Computed values

CuAg₈ (space group I4/mmm, No. 139); r2SCAN; unscreened Drude plasma frequency ħω_p: 8.88 eV; smallest principal Drude plasma energy ħω_p: 8.63 eV; localised surface plasmon Q factor (−ε1/ε2) for 633 nm light: 11; total solar absorptance of an opaque surface: 9 %; daylight transmission at 10 nm thickness: 59 %; spectral width of the hyperbolic regime: 0.00 eV
LaIrAuAl5 (space group Imm2); r2SCAN; lanthanum 5d occupation number per atom: 2.1; occupied La 5d band center relative to the Fermi level: -2.61 eV; lanthanum 4f occupation number per atom: 0.2; occupied La 4f band center relative to the Fermi level: -1.59 eV; iridium 5d occupation number per atom: 8.2; occupied Ir 5d band center relative to the Fermi level: -3.39 eV
La₂Ni₃RhGa₄ (space group P4̄m2, No. 115); r2SCAN; lanthanum 5d occupation number per atom: 2.2; occupied La 5d band center relative to the Fermi level: -2.65 eV; lanthanum 4f occupation number per atom: 0.2; occupied La 4f band center relative to the Fermi level: -1.70 eV; nickel 3d occupation number per atom: 8.9; occupied Ni 3d band center relative to the Fermi level: -1.85 eV
Mn₂N (space group C2/m, No. 12); r2SCAN; average imaginary part of the interband relative permittivity (800–2500 nm): 21
Gd₂Si₄CN₆ (space group P2₁/c, No. 14); r2SCAN; magnetization M: 0.0 μ_B/atom
K₃YIn₂O₆ (space group C2/m, No. 12); r2SCAN; mean net atomic charge of K from Bader analysis: 0.81 e; mean net atomic charge of Y from Bader analysis: 2.20 e; mean net atomic charge of In from Bader analysis: 1.86 e; mean net atomic charge of O from Bader analysis: -1.39 e
SrCaPd₄Ge₂ (space group P6̄m2, No. 187); r2SCAN; calculated bandgap: 0.0 eV
L21 PrAg₂In; r2SCAN; real part of the dielectric constant at a wavelength of 633 nm: 0.84; absorptive part ε2 of the complex permittivity for 633 nm light: 24